{"compound": "rhombohedral Cu2MoCl6", "space_group": "R-3", "method": "HSE12s", "highest spin moment of any atom [Bohr magnetons]": 1.793}